At the r²SCAN level, monoclinic FeAl$_2$Si$_2$ (C2/m, #12) shows an elastic constant C$_{46}$ of 9.5 GPa. At the r2SCAN + spin-orbit coupling level, conduction electrons in hexagonal Zn$_4$InGaO$_7$ (P6$_3$/mmc, #194) shows a Seebeck coefficient at 600 K and a carrier concentration of 1e+20 cm⁻³ of -65 μV K⁻¹. At the r2SCAN + spin-orbit coupling level, trigonal GdGeSbO$_6$ (P312, #149) shows a Gd orbital moment for magnetization along the c axis of 0.015 μ_B and an orbital magnetic moment of gadolinium with spins along [1 $\bar{1}$ 0] of 0.016 μ_B. At the r²SCAN level, hexagonal Y$_2$O$_3$ (P$\bar{3}$m1, #164) shows a m* (hole polaron) of 2.4 m_0. At the r2SCAN + spin-orbit coupling level, tetragonal Co$_{14}$RhIr (P4/mmm, #123) shows a Rh orbital moment for magnetization along the c axis of 0.060 μ_B, an Ir orbital moment for magnetization along the c axis of 0.135 μ_B, a μ$_{orb}$ of Rh (spins ∥ a) of 0.061 μ_B and a μ$_{orb}$ of Ir (spins ∥ a) of 0.145 μ_B. At the r²SCAN level, tetragonal SrAuIn$_3$ (I4mm, #107) shows a principal EFG component V$_{zz}$ at the Au site of -9.32 ×10²¹ V/m² and an asymmetry parameter of the electric field gradient at Au of 0.00. According to r²SCAN, the 197Au Mössbauer resonance in hexagonal Sc$_4$AuZnC$_2$ (P$\bar{6}$m2, #187) has a QS(Au) of -0.53 mm/s, a principal EFG component V$_{zz}$ at the Au site of -5.01 ×10²¹ V/m² and an asymmetry parameter of the electric field gradient at Au of 0.00. At the r²SCAN level, Y4Mg3Fe (P4/mmm) shows a free-carrier plasma frequency of 2.38 eV, an rms electron group velocity at E$_F$ of 2.49 ×10⁵ m/s, a ρλ of 24.4 ×10⁻¹⁶ Ω m², a smallest intraband plasma frequency of 1.58 eV and a maximum plasma frequency of 2.69 eV.